compound & symmetry & system & method & remark & result & experiment \\
\hline
rhombohedral Ti$_2$PtNiGe$_2$(11-20) slab & R3m, No. 160 & 6.1 Å film & MACE-MPA-0 (machine-learned potential) & - & specific surface energy 1.65 J/m² & - \\
ferroelectric LiTaO$_3$ & - & point defect Ti$_{\mathrm{Ta}}$, 1 in 8 & r²SCAN & doubtful & total magnetization of the cell 1 μ_B; largest on-site spin moment 0.130 μ_B & - \\
HfPtSi2 & Pmc21 & (010) surface, 13.6 Å film & GGA-PBE & doubtful: it includes the strain energy of another functional's geometry & specific surface energy 2.40 J/m² & - \\
monoclinic GeSi$_3$O$_8$ & C2, No. 5 & neutral point defect V$_{\mathrm{Si}}$ (site 2 of 2), 24-atom cell & GGA-PBE & - & total magnetization of the cell 4 μ_B; largest on-site spin moment 0.724 μ_B & - \\
tetragonal K$_2$NaSbS$_4$ & I-42m, No. 121 & - & r²SCAN & doubtful & m$_e$* 0.98 m₀ & - \\
monoclinic Al$_2$GeSiO$_7$ & Cm, No. 8 & - & SevenNet-l3i5+D3(BJ) (machine-learned potential) & - & atomic volume 10.5 Å3/atom & - \\
orthorhombic Ga$_2$AlAs$_3$(010) slab & Imm2, No. 44 & 18.1 Å film & r²SCAN & - & electron affinity (EA) 4.15 eV & - \\
HfZrSe3Te & Pm & In substituting for Zr, 1 in 4 & PBE+D3(BJ) & - & ΔE$_{sub}$ 3.23 eV & - \\
orthorhombic LiSi$_2$N$_3$(110) slab & Cmc2$_1$, No. 36 & 13.7 Å film & PBE+D3 & - & calculated minimum direct band gap 3.880 eV & - \\
orthorhombic InGaAlAs$_3$(100) slab & Imm2, No. 44 & 8.3 Å film & MACE-MPA-0 (machine-learned potential) & - & specific surface energy 0.52 J/m² & - \\
orthorhombic Cs$_2$TiCl$_4$Br$_2$(110) slab & Imm2, No. 44 & 18.0 Å film & GGA-PBE & - & valence band maximum below the vacuum level 6.07 eV & - \\
trigonal NbWMo & P3m1, No. 156 & point defect Pb$_{\mathrm{Nb}}$, 1 in 9 & PET-OMAD-S (machine-learned potential) & - & ΔE$_{sub}$ 2.47 eV & - \\
Hg3Zn3S5Se & P3m1 & B substituting for Zn (site 3 of 3), 1 in 9 & GGA-PBEsol & doubtful: the moment doesn't fit the electron count, so bands are partly filled on this k-mesh & total magnetization of the cell 0.554 μ_B; largest on-site spin moment 0.028 μ_B & - \\
NaBiS2 & R-3m & (11-20) surface, 4.1 Å film & revPBE & - & valence band maximum below the vacuum level 4.84 eV & - \\
trigonal Na$_3$S$_2$O & P3, No. 143 & - & GGA-PBEsol & doubtful & m$_h$* (harmonic average over directions) 1.811 m₀ & - \\
rutile VO$_2$(100) slab & - & 11.3 Å film & r²SCAN & - & density of states N(E) averaged over approximately E$_F$ ± 0.2 eV 0.340 states/eV per atom; spin polarization near E$_F$ 100 %; largest on-site spin moment 1.385 μ_B & - \\
Hf3TaSi8 & C222 & neutral Si vacancy (next to 4 Hf, 9 Si and 1 Ta), 24-atom cell, from the pure elements & r²SCAN & - & formation energy 2.12 eV & - \\
Ge(001) slab & - & 7.1 Å film, hydrogen-capped & GGA-PBEsol & - & calculated E$_{gap}$ 1.47 eV & - \\
tetragonal Zr$_2$MoWTe$_{16}$ & I422, No. 97 & - & SCAN & doubtful: it includes the strain energy of another functional's geometry & formation energy from the elements -0.32 eV per atom & - \\
GaP & - & - & GGA-PBE & - & a 5.502 Å; crystal density 4.015 g/cm³; avg. NN distance r$_{NN}$ 2.383 Å; separation of the closest pair of atoms 2.383 Å & a = 5.45 Å (300 K), density 4.14 g/cm³ \\
rhombohedral Pd$_4$TeSe$_7$ & R3, No. 146 & - & PET-OMAD-S (machine-learned potential) & - & bulk elastic modulus 89 GPa & - \\
trigonal CdZnS$_2$ & P3m1, No. 156 & point defect Sb$_{\mathrm{Cd}}$, 25% Sb & mBJ & - & largest on-site spin moment 0.277 μ_B & - \\
HfZrCN & R3m & neutral H interstitial, 28-atom cell, from the pure elements & PET-OMat-S (machine-learned potential) & - & formation energy 1.18 eV & - \\
Ga2AlP2Sb & P3m1 & (11-20) surface, 6.1 Å film & PET-MAD-S 1.6 (machine-learned potential) & - & specific surface energy 0.73 J/m² & - \\